crystal	symmetry	case	method	remark	result
amorphous SiOCN with 11% H (modelled as Si40O40N18C10H14)	-	reaction Si-C + NH3 → Si-NH2 + H-C of one molecule with one Si-C bond, at one 1.98 Å bond picked for a low transition state and for a low product, with the attacked Si bonded to 2 O, 1 N and 1 C, and the leaving C to 2 H and 2 Si at angles of 97°, 109° and 140° to the bond	r2SCAN on r2SCAN+rVV10 geometries	the same calculation in r2SCAN+rVV10 missed its lab check on reaction energies; the glass is a bond-switching model	ΔEr with respect to the isolated gas molecule and the empty glass host (exothermic if < 0) -2.35 eV
amorphous Ga2O3	-	O atom (bonded to 3 Ga; 3.26 Å from the defect) at an O vacancy (charge +2; the missing O was bonded to 3 Ga; nearest metals Ga at 2.4 Å, Ga at 2.4 Å, Ga at 3.0 Å, Ga at 3.2 Å and Ga at 3.5 Å)	DFT-r2SCAN	not checked against measurements; a learned potential made the glass; includes a lasting rearrangement of the glass; without the cell's charged background, about 0.2 eV higher per unit of positive charge; with the core hole its sign may differ	O 1s XPS binding energy shift (initial-state approximation) referenced to the mean of all O sites in the defect-free film -0.13 eV; initial-state oxygen 1s core-electron binding energy minus that of the same atom without the defect 0.23 eV
free pair of neutral chlorine and lutetium atoms	-	lowest potential curve found, separated-atom asymptote set to zero	scalar-relativistic PBE0	not checked against measurements	interatomic potential at 1.3 Å 35.18 eV; interatomic potential at 1.4 Å 21.97 eV; interatomic potential at 1.5 Å 12.90 eV; interatomic potential at 1.6 Å 6.595 eV; interatomic potential at 1.8 Å -0.815 eV; interatomic potential at 2 Å -4.154 eV
LuNi2Si2	I4/mmm, no. 139	monocrystalline with (100) top facet, current flow in the plane of that facet and normal to [010], zero surface specularity	r2SCAN + a Boltzmann size-effect model	not checked against measurements; its bulk resistivity comes from a calculation that missed its lab check	ρ_film (5 nm, 295 K) 17.2 uOhm cm; ρ_film (10 nm, 295 K) 14.3 uOhm cm; ρ_film (20 nm, 295 K) 12.8 uOhm cm
amorphous SiO2 with 4.1×10¹⁴ OH/cm²	-	Mo(C6H6)2 adsorbed, 1.45 nm² periodic slab, gas held at 10 Pa	transition-state theory on r2SCAN+rVV10	not checked against measurements; a structure isn't fully relaxed; one patch of a glass that a learned potential made; the slab has a lower form	log10 of the fractional coverage of physisorbed or chemisorbed intact molecules in equilibrium with the gas at 250 °C, not counting reactions -3.6
the Σ33 (225)[1-10] symmetric tilt grain boundary in bcc Ta	-	-	RPBE	not checked against measurements; may depend on the cell's size	work of separation 4.18 J/m^2
alpha-Al2O3	R-3c, no. 167	chromium substituting for aluminum (Cr_Al), neutral charge state, spin moment 3 μB, defect density 1×10²⁰ cm⁻³	HSE06 (partly with r2SCAN force constants) + T-matrix and Boltzmann transport	the same calculation in r2SCAN missed its lab check; leaves out scattering by the defect's spin or reorientation	lattice thermal conductivity perpendicular to the c axis at 300 K 34.9 W/(m K); lattice contribution to the thermal conductivity in the c direction at 300 K 36.4 W/(m K)
gas-phase ion-pair formation e⁻ + allyl → C2H3⁺ + CH2⁻ + e⁻	-	parent molecule: allyl radical	CCSD(T)//ωB97X-D3(BJ)	not checked against measurements	Eth (thermochemical, 0 K) 13.24 eV
N DB with two Si back bonds and one Ga back bond near the Si3N4/GaN interfaces on the polar faces	-	1.1 Å into the amorphous Si3N4 from interface 1, the Ga face, (0001), of GaN against Si3N4, total charge 0, reaction: N• + H2 → N-H + H	DFT-HSE06	one path at one site in one model; the released atom ends up bonded, not free; an end point may not be fully relaxed; the path dips below its end; the products have a lower arrangement; not checked against measurements	energy difference between final and initial states, E_f − Ei -1.05 eV
a-In–Ga–Zn–O with cation ratio In:Ga:Zn = 1:3:2	-	O atom (bonded to 1 In and 2 Ga; 2.24 Å from the defect) at an O vacancy (charge +2; the missing O was bonded to 1 In and 3 Ga; nearest metals Ga at 2.2 Å, In at 2.3 Å, Ga at 2.5 Å, Ga at 2.6 Å and Ga at 3.0 Å)	DFT-r2SCAN	not checked against measurements; a learned potential made the glass; without the cell's charged background, about 0.2 eV higher per unit of positive charge; with the core hole its sign may differ	O 1s XPS binding energy shift (initial-state approximation) referenced to the mean of all O sites in the defect-free film 0.56 eV; initial-state oxygen 1s core-electron binding energy minus that of the same atom without the defect 0.34 eV
gas-phase reaction Mo(EtCp)2H2 + H2 → Mo(EtCp)H3 + EtCpH	-	-	transition-state theory on PBE0-D3(BJ)	not checked against measurements; the saddle lies below the separated products; a ground state's spin is unsure; the products need a change of spin; oxidative addition wasn't searched	decadic logarithm of the rate per molecule (s⁻¹) at T = 200 °C with 100 Pa of the co-reactant -25.5; decadic logarithm of the rate per molecule (s⁻¹) at T = 300 °C with 100 Pa of the co-reactant -20.3; decadic logarithm of the rate per molecule (s⁻¹) at T = 400 °C with 100 Pa of the co-reactant -16.7
the gas-phase ion-pair formation e⁻ + CrO2Cl(NH2) → CrOCl(NH2)⁺ + O⁻ + e⁻	-	-	CCSD(T)//ωB97X-D3(BJ)	not checked against measurements; some of this molecule's thresholds have a large triples correction	Eth (thermochemical, 0 K) 12.75 eV
ZnO	-	vacancy–nitrogen complex (Vac_O–N_O), charge +2, spin 1/2, about Cs symmetry, nucleus: Zn with 1 N at 1.94 Å and 3 O at 1.98 Å, 1.94 Å from the atom with the most spin	DFT-HSE06	the isotropic part lacks core polarization	smallest-magnitude principal value of the ⁶⁷Zn hyperfine tensor -20.7 MHz; principal component of A(⁶⁷Zn) with the second-largest absolute value -21.0 MHz; zinc-67 hyperfine interaction along the principal axis of strongest coupling -27.6 MHz
layered hexagonal (held flat) AlN with Y on 16.7% of the cation sites	-	clamped to the wurtzite phase's (0001) plane at +2% biaxial strain, one quasi-random Al40Y8N48 cell	HSE06 on r2SCAN+rVV10 geometries	this method missed its lab check	calculated bandgap energy (counting any defect levels) 3.17 eV
a-In–Ga–Zn–O with cation ratio In:Ga:Zn = 2:1:1	-	O atom (bonded to 1 Ga and 2 Zn; to 1 Ga and 3 Zn without the defect; 2.74 Å from the defect) at an O vacancy (charge 0; the missing O was bonded to 1 Ga and 2 Zn; nearest metals Ga at 1.6 Å, Zn at 1.6 Å, Zn at 2.8 Å, Zn at 3.0 Å and Zn at 3.3 Å)	DFT-r2SCAN	such values missed their lab check; a learned potential made the glass	C_Q(¹⁷O) 4.48 MHz; EFG asymmetry parameter η 0.86
gas-phase reaction of RhCl(PF3)2 with CH4 giving the oxidative-addition product RhH(CH3)Cl(PF3)2	-	-	ωB97M-V//ωB97X-D3(BJ)	-	Eckart transmission coefficient for the highest-energy transition state at 100 °C 1.4; Eckart transmission coefficient for the highest-energy transition state at 200 °C 1.2; Eckart transmission coefficient for the highest-energy transition state at 300 °C 1.1; Eckart transmission coefficient for the highest-energy transition state at 400 °C 1.1
melt-quenched amorphous InGaZnO4 (quench rate 270 K/ps)	-	O atom (bonded to 2 In and 2 Ga at 1.89 to 2.21 Å), sample 4, generated by quenching, no defect introduced	HSE06 on r2SCAN geometries	such values missed their lab check; a learned potential made the glass	C_Q(¹⁷O) -1.05 MHz
a-In–Ga–Zn–O with cation ratio In:Ga:Zn = 5:1:6	-	In atom (neighbours O at 2.13, 2.15, 2.15, 2.20, 2.22 and 2.42 Å; nearest metal Zn at 3.02 Å; 4.27 Å from the defect) at an O vacancy (charge +1; the missing O was bonded to 1 In, 1 Ga and 2 Zn; nearest metals Zn at 1.8 Å, Zn at 1.8 Å, In at 2.6 Å, Ga at 2.9 Å and Zn at 3.5 Å)	LAK on r2SCAN geometries	a learned potential made the glass; it may ionize in a larger cell; this form is never the stable one in HSE06	local s spin magnetization inside the PAW sphere 0.002 electrons; p spin population ρp inside the atom's PAW sphere 0.000 electrons; d component of the site-projected spin magnetisation (PAW sphere) 0.000 electrons
YCu2Si2	I4/mmm	r2SCAN structure	PBEsol + Boltzmann transport with a constant mean free path	not checked against measurements	three-axis average of the transverse orbital MR at a field-mean free path product of 100 T nm 0.70 %; three-axis average of the transverse orbital MR at a field-mean free path product of 1000 T nm 23 %; orbital Δρ∥/ρ0 averaged over three axes at Bℓ = 100 T·nm 0.55 %; orbital Δρ∥/ρ0 averaged over three axes at Bℓ = 1000 T·nm 21 %
a-In–Ga–Zn–O with cation ratio In:Ga:Zn = 3:2:1	-	In atom (bonded to 5 O at 2.09 to 2.21 Å), sample 2, generated by quenching, no defect introduced	DFT-r2SCAN	such values missed their lab check, which had only other elements; a learned potential made the glass; the sign means little, as η is near 1	¹¹⁵In nuclear quadrupole coupling constant (C_Q) -245 MHz; EFG asymmetry parameter η 0.96
Au2Be	I4/mmm, no. 139	-	RPBE + Boltzmann transport	the same calculation in r2SCAN missed its lab check	electron mean free path λ along a at 295 K, from the ρλ product and the phonon-limited resistivity 9.80 nm; electron mean free path λ along c at 295 K, from the ρλ product and the phonon-limited resistivity 9.92 nm; current-weighted electron MFP along a at 295 K 10.4 nm; current-weighted electron mean free path along the c axis at 295 K 10.2 nm
Cu	Fm-3m, no. 225	Zn_Cu-O_i pair, supercell with 108 lattice sites	RPBE on rescaled r2SCAN geometries	not checked against measurements	binding energy Eb in the most energetically favorable arrangement identified (positive values indicate attraction) 0.091 eV
amorphous In3GaZn2O8 with an amorphous HfO2 overlayer	-	O atom (bonded to 1 Ga at 1.91 Å, 1 In at 2.16 Å and 1 Hf at 2.27 Å; 2.9 Å from the defect's centre; 2.1 Å into the amorphous In3GaZn2O8 from the interface) at N on O's site with added H (charge 0; 2.4 Å into the amorphous In3GaZn2O8 from the interface) in a stack	HSE06 ΔSCF	atoms' shifts narrowly missed their lab check; one small model of the interface; a lower structure may be missing	O 1s core-level shift with respect to the mean binding energy in the interior of a-In3GaZn2O8 without the defect -0.17 eV
monoclinic (P21/c) Hf0.5Zr0.5O2 with La on 3.12% of the cation sites, Ga on 3.12% of the cation sites and compensating vacancies on 1.56% of the O sites	-	stress-free, one quasi-random Hf15Zr15LaGaO63 cell	DFT-r2SCAN	not checked against measurements	mean electronic dielectric constant 4.67
Si DB (back bonds: 2 Ge, 1 O) near the HfO2/SiO2/Si0.75Ge0.25(001) interface (Si0.75Ge0.25 pseudomorphic to Si)	-	0.4 Å into the Si0.75Ge0.25 from interface 4, the lower (001) face of Si0.75Ge0.25 against SiO2, total charge 0, reaction: Si-H + NH3 → Si-NH2 + H2	DFT-HSE06	one path at one site in one model; the products have a lower arrangement; not checked against measurements	ΔE of the final state (reference: passivated site alone at q = 0 and free NH3) 0.10 eV
the gas-phase dissociative ionization e⁻ + AlMe(dmae) → AlMe + dmae⁺ (rearranged) + 2 e⁻	-	dmae: 2-dimethylaminoethoxo	B2GP-PLYP-D3(BJ)//ωB97X-D3(BJ)	not checked against measurements	Eth (thermochemical, 0 K) 8.92 eV
a-In–Ga–Zn–O with cation ratio In:Ga:Zn = 1:4:1	-	Ga atom (neighbours O at 1.80, 1.83, 1.98 and 2.23 Å; nearest metal Zn at 2.62 Å; 1.98 Å from the defect) at an O vacancy (charge +1; the missing O was bonded to 1 Ga and 2 Zn; nearest metals Zn at 1.6 Å, Ga at 2.0 Å, Zn at 2.2 Å, Ga at 3.2 Å and In at 3.6 Å)	LAK on r2SCAN geometries	not checked against measurements; a learned potential made the glass; the isotropic part lacks core polarization; this form is never the stable one in HSE06	⁶⁹Ga Fermi-contact hyperfine constant 821 MHz; principal ⁶⁹Ga hyperfine coupling constant of smallest magnitude 763 MHz; ⁶⁹Ga hyperfine principal value (intermediate in magnitude) 768 MHz; ⁶⁹Ga hyperfine coupling Azz (largest-magnitude principal value) 931 MHz
amorphous gallium-zinc oxide (5:1 Ga:Zn)	-	Ga atom (with a share of the trapped electrons; neighbours O at 1.88, 1.90 and 1.91 Å; nearest metal Ga at 2.44 Å; 1.65 Å from the defect) at an O vacancy (charge 0; the missing O was bonded to 3 Ga; nearest metals Ga at 1.5 Å, Ga at 1.6 Å, Ga at 2.2 Å, Ga at 3.4 Å and Ga at 3.7 Å)	r2SCAN ΔSCF	not checked against measurements; a learned potential made the glass	gallium 2p core-level binding energy minus its mean value in the film without defects -0.27 eV
gas-phase reaction La(dmp)3 → La(dmp)2 + dmp	-	dmp: 3-dimethylaminopropyl	a collision-limit estimate on PBE0-D3(BJ)	not checked against measurements; the functionals disagree widely	log10 k∞ (s⁻¹), upper bound, 200 °C -11.5; log10 k∞ (s⁻¹), upper bound, 300 °C -5.7; log10 k∞ (s⁻¹), upper bound, 400 °C -1.6
Si(001)-(2×1)-H surface	-	reaction AsH3(g) + H* → AsH2* + H2(g) (exchange with a surface group; the two bonds swap partners) at a surface Ge atom next to Ge, 2.36 nm² slab cell	r2SCAN+rVV10	not checked against measurements	transition-state energy relative to the adsorbed state 1.87 eV; relative energy of the transition state (zero = separated reactants) 1.69 eV; activation energy of the reverse reaction starting from the adsorbed products 2.20 eV; overall kinetic barrier for reaction and desorption (largest cumulative climb between any state and a later one) 1.87 eV
4H-SiC	-	hydrogen–oxygen complex (H_i–O_C), 4H polytype, charge 0, spin 1/2, on the quasi-cubic site of C, about C1 symmetry, nucleus: C with 4 Si at 1.88 to 1.89 Å, 4.66 Å from the atom with the most spin	DFT-HSE06	this charge is never the stable one; rough, as it's sensitive to the k-mesh	smallest-magnitude principal component of the carbon-13 HFC tensor 14.6 MHz; intermediate-magnitude principal value of the ¹³C hyperfine tensor 14.7 MHz; A(¹³C) principal value (largest in magnitude) 18.8 MHz; part of the ¹³C hyperfine constant a_iso due to core-electron spin polarization -0.97 MHz
amorphous indium-gallium oxide (1:1 In:Ga)	-	O atom (bonded to 1 In and 2 Ga; 2.98 Å from the defect) at an O vacancy (charge +2; the missing O was bonded to 1 In and 3 Ga; nearest metals In at 2.0 Å, Ga at 2.3 Å, Ga at 2.5 Å, Ga at 2.6 Å and Ga at 2.9 Å)	DFT-r2SCAN	such values missed their lab check; a learned potential made the glass	C_Q(¹⁷O) 5.42 MHz; EFG asymmetry parameter η 0.31